First-principles data

Task: estimate the binary-encounter-Bethe (BEB) theory on G0W0 levels//ωB97X-D3(BJ) result for gaseous WS (name: tungsten monosulfide) (remark: not checked against measurements; a ground state's spin is unsure).
Answer: total electron ionization (EI) cross-section maximum 11.1 Å² and electron energy at the ionization cross section maximum 55 eV

Task: estimate the HSE result for the Sn-vacancy pair (Sn_Ga–v_Ga) in zinc-blende GaAs (charge 0, spin 1, about Cs symmetry, nucleus: As with 4 Ga at 2.45 to 2.48 Å, 4.1 Å from the atom with the most spin, mean of 2 alike) (remark: probably depends on the cell's size).
Answer: arsenic-75 quadrupolar coupling constant CQ 16.1 MHz, asymmetry parameter η 0.57, site spin magnetisation (Voronoi-cell integration) 0.047 electrons, spin-up minus spin-down s occupation in the atom's PAW sphere 0.001 electrons and spin-up minus spin-down p occupation in the atom's PAW sphere 0.028 electrons

Q: What does HSE06 on r²SCAN geometries give for an O atom (bonded to 2 Ga and 1 Zn; 2.77 Å from the defect) at interstitial H (charge +1; as a hydroxyl; nearest metals Zn at 2.3 Å, Ga at 2.4 Å, Zn at 2.5 Å, Ga at 2.7 Å and Ga at 3.2 Å) in amorphous Ga-Zn mixed oxide with a molar Ga-to-Zn ratio of 2:1 (remark: such values missed their lab check; a learned potential made the glass; includes a lasting rearrangement of the glass)?
A: The ¹⁷O NMR quadrupolar coupling parameter C_Q is 5.69 MHz.

Q: What does r²SCAN molecular dynamics give for the recoil ejection of Cu from the surface of clean Cu(110) (θ = 50° from the outward normal, φ random over open azimuths, highest atom Cu with 7 Cu-Cu surface bonds, ER = 10.89 eV, 0.72 nm² cell, T = 0 K, one trajectory) (remark: may be off, as the trajectory didn't conserve energy well)?
A: The maximum force opposing ejection of the Cu atom is 1.71 eV/Å, the upward displacement of the Cu atom at maximum force is 2.66 Å, the trajectory angle to the surface normal upon detachment of the copper is 77 degrees, the lateral KE of the ejected Cu as it comes clear is 6.20 eV, the lattice kinetic energy as the departing Cu atom clears the slab is 0.20 eV and the max atomic displacement (slab atoms, at the time of Cu escape) is 0.26 Å.

Task: estimate the transition-state theory on HSE06-D3(BJ)//r²SCAN+rVV10 result for the reaction Si3H8(g) → Si3H7* + H* (dissociative adsorption; Si3H7 goes to the Ge rest atom and H to the Ge adatom) at an adatom and the nearest rest atom (bare Ge and bare Ge) on clean Ge(111)-(2×2) with adatoms (surface cell area 1.66 nm²) (remark: r2SCAN+rVV10 missed its lab check on barriers).
Answer: log k (base 10, s⁻¹) referenced to the adsorbed state, T = 300 °C 6.3, log k (base 10, s⁻¹) referenced to the adsorbed state, T = 400 °C 7.0 and log k (base 10, s⁻¹) referenced to the adsorbed state, T = 500 °C 7.5

Task: estimate the rev-vdW-DF2 with HSE06 band edges result for Na replacing Pb in clausthalite (PbSe) (chemical potentials referenced to the elemental phases) (remark: not checked against measurements).
Answer: ΔHf (EF = E_VBM + Eg/2) -1.00 eV and thermodynamically stable charge state at EF = E_VBM + Eg/2 -1 e

Task: estimate the PBEsol on HSE06 geometries result for the Be-Ge pair (Be_Al–Ge_Al) in 2H-AlN (charge state +1, total spin 1/2, approximate point group C1).
Answer: total aluminum spin population 0.02 electrons, total beryllium spin population 0.01 electrons, total germanium spin population 0.00 electrons and total nitrogen spin population 0.97 electrons

Task: estimate the r²SCAN-D4/SMD//B3LYP-D4 result for Si–O bond cleavage in Si(OSiH3)(OH)2-OSiH3 (a cluster model of SiO2) by HF2⁻ in aqueous solution (4 additional explicit H₂O, etchant at 1 mol L⁻¹, associative reaction path) (remark: this method missed its lab check).
Answer: product-complex free energy at 25 °C, referenced to the free reactants 6.8 kJ mol⁻¹

Task: estimate the r²SCAN on r²SCAN+rVV10 geometries result for a Si atom (bonded to 2 H and 2 N) of intact adsorbed SiH2(NEt2)2 on amorphous Al2O3 with a surface OH density of 7.2 nm⁻² (θ = 0.45 nm⁻²) (remark: one small patch, and a learned potential made the glass; the surface is metastable, as it has a lower form).
Answer: Bader charge on Si in the ground state 2.85 e, final-state partial charge on Si from Bader analysis, including the charge of the core hole 2.37 e and extra electrons in the adsorbate's Bader volumes with the core hole relative to the ground state (overestimate of charge transfer) 0.13

Q: What does r²SCAN give for an O atom (bonded to 1 In, 2 Ga and 1 Zn; 3.53 Å from the defect) at an O vacancy (charge 0; the missing O was bonded to 1 In, 1 Ga and 2 Zn; nearest metals Zn at 1.6 Å, Zn at 1.6 Å, In at 2.0 Å, Ga at 2.3 Å and Zn at 3.3 Å) in amorphous In-Ga-Zn oxide (In:Ga:Zn = 2:1:3) (remark: such values missed their lab check; a learned potential made the glass; the sign means little, as η is near 1)?
A: The ¹⁷O NMR quadrupolar coupling parameter C_Q is 2.16 MHz and the electric field gradient asymmetry parameter is 1.

Q: What does r²SCAN+rVV10 give for a freestanding rutile-type TiO2 (P42/mnm) nanosheet with (110) faces and a thickness of 6 cation layers (2×1 cell, bare, 1 Sr on Ti sites and 1 O vacancy per 38 Å² cell, dopants in the outermost cation layer) (remark: not checked against measurements)?
A: The average effective coordination number (ECN) of strontium atoms is 6.7, the average bond length around strontium is 2.552 Å, the mean Sr Bader charge is 1.65 e, the smallest separation between strontium and a vacant oxygen site is 1.39 Å and the mean change in the vectors of bonds distant from the dopant sites is 0.02 Å.

Task: estimate the GGA-PBEsol result for the band of the antisymmetric C-H stretch of CH3 bonded to Si (6 modes per cell) at the reacting site after the step Hf-O-H* + SiMe3(NMe2) → Hf-O-SiMe3* + HNMe2 (earlier: HfCl4 binds at O-H and loses Cl as HCl, then H2O replaces the grafted group's Cl with OH, releasing HCl (three times)) on α-cristobalite SiO2(101) with a single-silanol density of 4.9 nm⁻² (1.6 nm² supercell) (remark: not checked against measurements; another conformer than in r2SCAN+rVV10; a dipole slope is far from the other methods'; the product may have lower forms).
Answer: infrared band strength per cell for out-of-plane polarisation 48 km/mol